DFT results

| Formula | Space group | Functional | Result |
|---|---|---|---|
| PtMg4La | Pmma, #51 | r2SCAN meta-GGA | interband ε2 at 3 eV 7.2; interband ε2 at 5 eV 4.6 |
| AlCr4Hf | F-43m, #216 | r2SCAN meta-GGA | interband ε2 at 3 eV 17; interband ε2 at 5 eV 10 |
| Nb2Ta4C5 | C2/m, #12 | r2SCAN meta-GGA | interband ε2 at 0.5 eV 77; interband ε2 at 0.75 eV 49; interband ε2 at 1 eV 38; interband ε2 at 1.25 eV 38; interband ε2 at 1.5 eV 35; interband ε2 at 2 eV 26 |
| YbRa2B6O12 | R-3, #148 | r2SCAN meta-GGA | interband ε2 at 3 eV 0.30; interband ε2 at 5 eV 0.07 |
| BiGa2In6 | C2/m, #12 | r2SCAN meta-GGA | interband ε2 at 0.5 eV 159; interband ε2 at 0.75 eV 126; interband ε2 at 1 eV 101; interband ε2 at 1.25 eV 64; interband ε2 at 1.5 eV 48; interband ε2 at 2 eV 27 |
| Y6SbTe3Se2 | C2/m, #12 | r²SCAN+rVV10 | interband ε2 at 3 eV 4.9; interband ε2 at 5 eV 8.5 |
| Sn5Mg7 | C2/m, #12 | r2SCAN meta-GGA | interband ε2 at 0.5 eV 26; interband ε2 at 0.75 eV 15; interband ε2 at 1 eV 17; interband ε2 at 1.25 eV 10; interband ε2 at 1.5 eV 8.6; interband ε2 at 2 eV 19 |
| Y5ZrRh6 | Immm | r2SCAN meta-GGA | interband ε2 at 0.5 eV 70; interband ε2 at 0.75 eV 42; interband ε2 at 1 eV 31; interband ε2 at 1.25 eV 22; interband ε2 at 1.5 eV 16; interband ε2 at 2 eV 9.8 |